Calculated properties

At the r2SCAN+rVV10 level, an orthorhombic (Pca2_1) Hf0.5Zr0.5O2(001) ferroelectric capacitor with Mo(110) electrodes at zero bias (8 cation planes thick, ordered alloy, bcc Mo strained to fit the film, abrupt single-domain model, polarization counted from cubic fluorite, with Ta in place of the metal of the electrode's first plane at its top interface, polarized toward the top interface, planes counted from the interface that the polarization points away from) (remark: not checked against measurements) shows a polar cation–anion off-centring along the film normal in cation layer 2 of 0.26 angstrom, a polar cation–anion off-centring along the film normal in cation layer 3 of 0.27 angstrom, a polar cation–anion off-centring along the film normal in cation layer 4 of 0.27 angstrom, a polar cation–anion off-centring along the film normal in cation layer 5 of 0.28 angstrom, a polar cation–anion off-centring along the film normal in cation layer 6 of 0.28 angstrom and a polar cation–anion off-centring along the film normal in cation layer 7 of 0.28 angstrom.